1. Cs4AgBr2Cl (P2/m): r2SCAN+rVV10 calculated band gap 2.33 eV